Calculations on the (Ge_Al–Y_Al) defect complex in wurtzite aluminum nitride (charge 0, spin 1/2, about C1 symmetry, nucleus: Al with 4 N at 1.87 to 1.89 Å, 3.17 Å from the atom with the most spin) with HSE (remark: this charge is never the stable one; the isotropic part lacks core polarization) yield an isotropic ²⁷Al hyperfine coupling a of 29.0 MHz and an axial ²⁷Al hyperfine coupling b (A∥ = a + 2b) of 2.24 MHz.